DFT results

A surface Ir atom (bonded to 9 Ir, and to Al of the adsorbate; level with the adsorbate-free surface's top heavy atom; one of 2 alike) beside reacted AlHMe2 (split into CH3Al (on Ir), H (on Ir) and CH3 (on Ir)) on bare Ir(111) (coverage 0.98 per nm²) was studied in r²SCAN on r²SCAN+rVV10 geometries (remark: other products may be lower), where its net Bader charge of the iridium atom in the ground state equals -0.49 e and its Bader charge of Ir with the core hole (hole charge included) equals -0.59 e.
Within DFT (PBEsol), t-phase (P42/nmc) ZrO2 with Al and Gd dopants on 6.25% and 6.25% of the cation sites and compensating vacancies on 3.12% of the O sublattice (cell and ions relaxed to zero stress, single Zr28Al2Gd2O62 SQS cell) (remark: the same calculation in r2SCAN+rVV10 missed its lab check) is found to have a mean static relative permittivity at constant strain of 35.2, a smallest principal component of the clamped static dielectric tensor of 30.1, an intermediate principal component of the static permittivity tensor (clamped) of 32.2 and a maximum principal value of the clamped static dielectric tensor (constant strain) of 43.3.
the gas-phase dissociative electron attachment e⁻ + VO(OiPr) → VO + OiPr⁻ was studied in ωB97M-V//ωB97X-D3(BJ) (remark: not checked against measurements), where its 0 K thermochemical limit for the reaction equals 2.36 eV.
Within r²SCAN+rVV10, antipolar orthorhombic (Pbca) ZrO2 doped with 12.5 cat.% Si (cell and ions relaxed to zero stress, single Zr28Si4O64 SQS cell) is found to have a volume per cation site of 32.99 Å³.
the gas-phase ion-pair formation e⁻ + GaEt3 → GaEt2⁺ + C2H5⁻ + e⁻ was studied in ωB97M-V//ωB97X-D3(BJ) (remark: not checked against measurements), where its 0 K thermochemical limit for the reaction equals 8.99 eV.
Within HSE06 hybrid DFT, interstitial H near the interface of SiO2 on Si0.75Ge0.25(001) strained to Si (depth of 2.0 Å in amorphous SiO2 from interface 2, 1 O neighbor(s) in charge state +1, 1 H neighbor(s) in charge state -1) (remark: one site in one model; a metastable level; the defect moves or rebonds away from this site; its depth differs with its charge; this method missed its lab check) is found to have a vertical transition level relative to the valence band maximum of Si0.75Ge0.25, q = 0 → -1 of 0.89 eV, a Franck-Condon shift in the final state of the 0 → -1 charge transition of 0.29 eV and a ΔQ (0/-1) of 4.1 amu^½ Å.
Within DFT-LDA, an antiparallel bilayer of SnS2 in AbC AcB stacking (sites lettered from the bottom, anions in capitals) (remark: not checked against measurements) is found to have a d_int (distance between the layers' facing atomic planes) of 2.772 Å, a potential step ΔV (upper minus lower vacuum) of 26.4 mV, a rigid-layer shear (C) mode frequency of 23.0 cm^-1, a wavenumber of the rigid-layer breathing mode of 34.5 cm^-1 and a difference in mean electrostatic potential at the atomic sites (upper layer minus lower) of 27.2 mV.
the gas-phase DEA reaction SiHCl2 + e⁻ → SiCl2⁻ + H was studied in r²SCAN-D4//ωB97X-D3(BJ) (remark: not checked against measurements), where its 0 K thermochemical limit for the reaction equals 0.87 eV.